First-principles data

We ran rev-vdW-DF2 on CH2CH2CHC on Ir(211) and found that its nearest surface Ir distance from adsorbate C is 2.04 angstrom, its max. C-C bond length (adsorbate) is 1.53 angstrom and its maximum C–H bond distance in the adsorbate is 1.11 angstrom.